First-principles data

compound, case, functional, remark, result
"SiH2(NHtBu)2 adsorbed on Ge(100)-(2×1), with one OH and one H on each dimer, and every OH on the same side of the row", "molecular adsorbate, areal density 0.39 nm⁻²", RPBE-D3//r2SCAN+rVV10, "not checked against measurements; at best metastable, as a reacted form is lower in r2SCAN+rVV10", adsorption energy (negative if bound) -0.90 eV
reaction Si2Cl6* → 2 SiCl3* on Co/Si-terminated CoSi(100) precovered with 1.9 (Cp) per nm², 1.56 nm² surface supercell, r2SCAN+rVV10//rev-vdW-DF2, "the same calculation in rev-vdW-DF2 missed its lab check on clean surfaces' barriers; the barrier may be far too high, as the path may not begin at the reactant's lowest pose; the slab's lower magnetic state isn't used", energy barrier for the surface reaction from the adsorbed initial state 1.51 eV; energy of the activated complex relative to the reactant in the gas phase -0.47 eV
HfSiO4 (amorphous), "reaction Hf-O + H2S → Hf-SH + H-O of one molecule with one Hf-O bond, scission of a representative 2.06 Å bond, with 6 O around the attacked hafnium and 3 Hf around the leaving oxygen, whose other bonds lie 111° and 115° from it", PBE0-D3(BJ) on r2SCAN+rVV10 geometries, the same calculation in r2SCAN+rVV10 missed its lab check on reaction energies; a learned potential made the glass; other bonds change too; the search is unsure in glasses with a metal; the attacked bond doesn't fully break, overall reaction energy from the free gas molecule and guest-free glass to the product (negative if downhill) 0.80 eV
a free-standing (101) film of 8 cation layers cut from polar orthorhombic (Pca21) Hf0.5Zr0.5O2, "polar axis c, Hf and Zr in alternate planes, with 1 HF taken up on each face per 37 Å² cell", r2SCAN+rVV10, not checked against measurements; only metastable; rough, singlet-to-triplet excitation energy 4.7 eV